First-principles data

When NaAuC2N2 [R-3] (-1% biaxial strain in the (0001) plane) is calculated with r2SCAN, the energy difference ΔE with respect to the unstrained lattice is 0.577 meV atom⁻¹ and the mean in-plane stress (negative in compression) is -0.369 GPa.